Computed values

monoclinic Na3LiNpO5 [Cm]
functional: DFT (PBEsol)
average distance d_avg from Na to the 6 nearest atoms: 2.401 Å
average distance d_avg from Li to the 6 nearest atoms: 2.328 Å

rhombohedral Ba3SiGe2O9 [R-3m]
functional: AM05
remark: doubtful: it includes the strain energy of another functional's geometry
excess enthalpy over a mechanical mixture of R-3m BaSiO3 and R-3m BaGeO3: -19.22 meV/atom

La2Au3Zn6 [P31m], neutral La-on-Zn antisite (8-fold site), 33-atom cell, from the pure elements
functional: r2SCAN meta-GGA
remark: doubtful
defect formation energy: 0.9 eV

tetragonal Ir2PdGa3 [P4/mmm], (1 0 1) slab, 8.4 Å film
functional: r²SCAN+SOC
remark: doubtful: it includes the strain energy of another functional's geometry
surface energy σ: 1.8 J/m²